{"compound": "monoclinic zirconium(IV) oxide", "system": "(Nb_Zr–F_i) defect complex, charge -2, spin 1, about C1 symmetry, nucleus: Nb with 7 O at 2.07 to 2.35 Å, part of the defect and with the most spin", "method": "r²SCAN on HSE06 geometries", "remark": "not checked against measurements", "⁹³Nb quadrupolar coupling constant (C_Q) [MHz]": -57.9}